Compound	Symmetry	Method	Energy relative to the R3 phase [meV/atom]
ScAlO3 (scandium orthoaluminate)	R32	PBEsol	3.51